DFT results

crystal & symmetry & system & theory & remark & result \\
\hline
C2P4O4Se3 & C2/c & - & SevenNet-0+D3(BJ) (machine-learned potential) & - & average volume per atom 19 Å³ per atom \\
La$_{3}$CuPbS$_{7}$ & P6$_{3}$ & - & GGA-PBEsol & - & lowest zone-center optical phonon frequency (negative if imaginary) 46.28 cm^-1 \\
CrMn$_{3}$Ni$_{2}$ & Amm2 & +2.4% biaxial strain in the (001) plane & GGA-PBEsol & doubtful: two programs disagree under PBEsol & total energy per atom referenced to zero strain 16.55 meV atom⁻¹ \\
Zr$_{3}$Rh$_{2}$PdAl$_{3}$ & P$\bar{6}$2m & - & r²SCAN & - & calculated density 7.101 g/cm³; mean nearest-neighbour distance 2.660 Å; lattice constant a 7.139 Å; unit cell dimension c 3.533 Å; average distance from the Rh site to its 9 nearest neighbors 2.756 Å \\
Ga$_{6}$As$_{3}$P$_{2}$Sb & Cm & +2% uniaxial strain along [001] & GGA-PBEsol & - & total energy per atom referenced to zero strain 2.997 meV atom⁻¹; axial stress under uniaxial loading (tensile positive) 2.107 GPa \\
EuNi$_{4}$Sb$_{2}$ & R$\bar{3}$m & - & HISS & - & density of states N(E) averaged over approximately E$_{F}$ ± 0.2 eV 0.275 states/eV per atom; spin polarization around the Fermi energy 1.56 %; largest local spin magnetic moment μ$_{spin}$ 6.986 μ_B \\
BaMnO$_{2}$ & P3$_{1}$21 & - & TM & - & largest local spin magnetic moment μ$_{spin}$ 4.257 μ_B \\
Ca$_{4}$S$_{3}$ & R$\bar{3}$m & - & r2SCAN+SOC & - & density of states N(E) averaged over approximately E$_{F}$ ± 0.2 eV 0.171 states/eV per atom \\
C10H8N2O2Se & P-1 & - & SevenNet-l3i5+D3(BJ) (machine-learned potential) & without LO-TO splitting & highest phonon wavenumber at q = 0 (without LO–TO splitting) 3165 cm^-1 \\
CH3N3O2S & P-1 & - & r2SCAN+D3(BJ) & - & d$_{max}$ from O to its first coordination shell 1.438 Å \\
Ti2W5 & Fmmm & - & EAM (force field) & - & lowest zone-center optical phonon frequency (negative if imaginary) 36.66 cm^-1 \\
TiAu3 & Pm-3m & - & MACE-MPA-0 (machine-learned potential) & without LO-TO splitting & highest phonon wavenumber at q = 0 (without LO–TO splitting) 117 cm^-1 \\
Cd2SO4 & P2/c & - & r²SCAN & doubtful: it includes the strain energy of another functional's geometry & ΔE$_{f}$ -1.3 eV/atom \\
Ta$_{5}$Cr$_{4}$Mo & P4/mmm & on the lattice of Ta5W4Mo & r²SCAN & - & bulk elastic modulus 148 GPa \\
HfCo$_{4}$Ge$_{6}$ & I$\bar{4}$2m & - & v2-sregTM & - & theoretical bandgap 0.0 eV \\
arsenic trioxide (As$_{2}$O$_{3}$) & P6$_{3}$mc & at 12 GPa & r²SCAN & - & median optical transition energy E$_{med}$ 5.697 eV \\
Co$_{7}$Sn & Fm$\bar{3}$m & - & TM & - & net magnetic moment μ 1.3 μB/atom \\
TiNi$_{2}$Al$_{5}$ & P2/m & - & MACE-MPA-0 (machine-learned potential) & - & average volume per atom 14 Å³ per atom \\
IrC$_{4}$N$_{2}$H$_{4}$Br$_{2}$ & Cmmm & - & r2SCAN+rVV10 & - & ΔE$_{f}$ -0.1 eV/atom \\
CaTiAs$_{2}$O$_{8}$ & C2/m & - & HSE & - & ΔE$_{f}$ -2.2 eV/atom \\
Cs2PdF3Cl & Amm2 & - & PET-MAD-S 1.6 (machine-learned potential) & without LO-TO splitting & highest phonon wavenumber at q = 0 (without LO–TO splitting) 497 cm^-1 \\
Sn$_{3}$S$_{2}$Se$_{4}$ & P3m1 & - & PBE0 & - & theoretical minimum direct band gap 2.330 eV \\
CoPtNi & P3m1 & +3% biaxial strain in the (11-20) plane & GGA-PBEsol & - & lattice constant a 2.670 Å; unit cell dimension c 6.379 Å; calculated density 13.51 g/cm³; mean nearest-neighbour distance 2.499 Å; minimum first-shell distance around Ni 2.460 Å; d$_{max}$ from Ni to its first coordination shell 2.743 Å \\
PdO2F & C2221 & on the lattice of NiO2F & GGA-PBEsol & - & Θ$_{D}$ (elastic) 403.1 K \\